{"compound": "dissociation of adsorbed HCOOH into adsorbed COOH and H on O-precovered Ru(10-15) (8.9 O atoms per nm²)", "system": "surface cell area 1.35 nm²", "method": "rev-vdW-DF2", "remark": "this method missed its lab check on clean surfaces' barriers; the layer rearranges into a higher form than its reference, and a lower one may exist; the search may have missed a lower arrangement of the layer; the clean surface's value is doubtful", "change in transition-state energy from the clean surface, with both energies relative to the gas [eV]": 1.14}